compound, space group, case, functional, remark, formation energy [eV/atom], experiment
wurtzite SiC, -, wurtzite starting geometry, LAK, doubtful: it includes the strain energy of another functional's geometry, -0.30, "SiC (cubic, F-43m): formation enthalpy -66.9 kJ/mol (298 K)"
InB3Sb4, "R3m, rhombohedral", -, DFT-PBE, -, 0.37, -
hafnium zirconium selenide HfZr3Se8, "P1, triclinic", -, SCAN, doubtful: it includes the strain energy of another functional's geometry, -1.40, -
Pt2Ni2GeSi3, "Pm, monoclinic", -, DFT-r2SCAN, doubtful: it includes the strain energy of another functional's geometry, -0.51, -